DFT results

According to HSE06, Al3In2P4Sb (space group Cm) has a computed VBM–CBM gap of 1.77 eV.
At the LDA level, Li5NBr2 (space group Immm) (+3% biaxial strain in the (001) plane) shows a computed VBM–CBM gap of 1.89 eV.
At the PBEsol level, Ag2LiPt9 (space group P-3m1) (ε_biax = -0.8% in the (0001) plane) shows a computed VBM–CBM gap of 0.00 eV.
At the BEEF-vdW level, FePtNi4 (space group C2/m) (+5.4% shear strain between [001] and [010]) shows a computed VBM–CBM gap of 0.00 eV.
At the TASK level, Cl2O2Se (space group Fdd2) (at 8 GPa) shows a computed VBM–CBM gap of 3.14 eV.
At the r2SCAN level, CoFe3Ni7Pt (space group Pmmm) (ε_biax = +1% in the (001) plane) shows a computed VBM–CBM gap of 0.00 eV.
According to HSE06, Ba2GeMg2Si (space group Pmc21) has a computed VBM–CBM gap of 0.39 eV.
According to LDA, Be2STe3Zn2 (space group R3m) ([11-20], [0001] shear strain component = +3.38%) has a computed VBM–CBM gap of 0.69 eV.
According to HSE06, CuZrPO5 (space group C2/c) has a computed VBM–CBM gap of 3.87 eV.
According to HSE06, HfIrSb (space group P42/mmc) has a computed VBM–CBM gap of 0.00 eV.
At the HSE06 level, Ge2N8SiZr3 (space group R3m) (remark: doubtful) shows a computed VBM–CBM gap of 0.57 eV.
At the HSE06@PBE level, Li5PS4Cl2 (space group Amm2) shows a computed VBM–CBM gap of 3.80 eV.
At the HSE06 level, ordered Ga0.4Al0.6P (space group Cm) (under uniaxial strain of +1.5% in the [100] direction, other dimensions fixed) shows a computed VBM–CBM gap of 2.26 eV.
At the BEEF-vdW level, Cr2V3 (space group R-3m) (fixed V3Mo2 cell) shows a computed VBM–CBM gap of 0.00 eV.
At the HSE06 level, Fe2Pb3Rh8SnZn2 (space group I4/mmm) shows a computed VBM–CBM gap of 0.00 eV.
According to HSE06, HgPbSeTe (space group P4mm) (fixed PbSnSeTe cell) has a computed VBM–CBM gap of 0.00 eV.
At the GW (G0W0@r2SCAN) level, HgSSeZn (space group P3m1) shows a computed VBM–CBM gap of 1.17 eV.
According to rVV10, S2Se4TaTi2 (space group Cm) (ε_biax = -1% in the (001) plane) has a computed VBM–CBM gap of 0.00 eV.
According to r2SCAN, MoCr3Al2C2 (space group P3m1) (-0.5% biaxial strain in the (10-10) plane) has a computed VBM–CBM gap of 0.00 eV.
At the HSE06 level, AlCu2Sr2 (space group R-3m) (ε_biax = +1.2% in the (0001) plane) shows a computed VBM–CBM gap of 0.00 eV.
At the PBE0-1/3 level, AgCaScTe3 (space group Cmcm) shows a computed VBM–CBM gap of 2.04 eV.
At the HSE06 level, Au3NbS3Se (space group R3m) (on the lattice of Ag3NbS3Se) shows a computed VBM–CBM gap of 1.16 eV.
At the PBEsol level, CrTi2 (space group I4/mmm) (ε_biax = +3% in the (001) plane) shows a computed VBM–CBM gap of 0.00 eV.
At the r2SCAN0 level, lead monosulfide (space group P63mc) (ε_biax = +2% in the (0001) plane) shows a computed VBM–CBM gap of 1.52 eV. Experimentally, PbS (phase not stated) has a band gap of 0.4 eV (298 K, depends on assumed effective masses, p-n junction measurements).
At the GAM level, Sc4TeSe5 (space group C2) shows a computed VBM–CBM gap of 0.89 eV.
At the OFR2 level, Y2CoIr2Rh (space group C2/m) shows a computed VBM–CBM gap of 0.00 eV.
At the HSE06 level, Ge3SSeTe (space group Cm) shows a computed VBM–CBM gap of 0.65 eV.
According to HSE06+D3, FeO4 (space group C2/c) (at 1.5 GPa) (remark: doubtful: two programs disagree under rev-vdW-DF2) has a computed VBM–CBM gap of 1.84 eV.
At the mBJ level, GeMg4O5 (space group I4/mmm) shows a computed VBM–CBM gap of 0.18 eV.
According to HSE06, Ca3MnNiO6 (space group R-3c) (ε_biax = -1.2% in the (11-20) plane) (remark: not the ground state) has a computed VBM–CBM gap of 4.06 eV.
According to HSE06, dilithium selenide (space group Pn-3m) has a computed VBM–CBM gap of 3.50 eV.
According to evGW@r2SCAN, δ-tripotassium hexafluoroaluminate (ε_biax = -1% in the (001) plane) has a computed VBM–CBM gap of 11.94 eV.